ordered Hf0.5Ti0.5Si in Pmn21, orthorhombic, Zr_Hf center, 25% Zr
functional: PBE+rVV10L
D(E) averaged from about 0.4 eV below to about 0.4 eV above EF: 0.362 states/eV per atom

HfZrGeSi3 in C2, monoclinic
functional: GGA-PBEsol
D(E) averaged from about 0.4 eV below to about 0.4 eV above EF: 0.321 states/eV per atom
formation energy referenced to the C2 phases of Hf2GeSi3 and Zr2GeSi3: -0.393 meV per atom

GeSi2C2Sn in P3m1, trigonal
functional: GGA-PBE
D(E) averaged from about 0.4 eV below to about 0.4 eV above EF: 0.124 states/eV per atom

SrNi2As2 in I4/mmm, tetragonal, neutral Ni_As center, under +3% of biaxial strain in the (001) plane (on the ordered crystal's own axes), 25-atom cell
functional: GGA-PBE
D(E) averaged from about 0.4 eV below to about 0.4 eV above EF: 0.669 states/eV per atom

NiAs (nickel monoarsenide) in Cm, monoclinic, Zn_As center (site 2 of 2), 1 in 18
functional: GGA-PBEsol
D(E) averaged from about 0.4 eV below to about 0.4 eV above EF: 0.513 states/eV per atom

β-nickel monoaluminide, Zn_Ni center, 1 in 16
functional: GGA-PBE
D(E) averaged from about 0.4 eV below to about 0.4 eV above EF: 0.391 states/eV per atom

AgTaS3 in Cmcm, orthorhombic, P_S center (4-fold site), 1 in 18
functional: AM05
D(E) averaged from about 0.4 eV below to about 0.4 eV above EF: 0.149 states/eV per atom

TiOsP in P31m
functional: GGA-PBEsol
D(E) averaged from about 0.4 eV below to about 0.4 eV above EF: 0.620 states/eV per atom